Simulation summary

film of Fm-3m MgO(100) on P-4m2 InGaP2(001) [zincblende (100)], fit 2 by r2SCAN+rVV10 with HSE06 band edges -> valence offset (film less substrate) -2.54 eV, conduction offset (film less substrate) 2.37 eV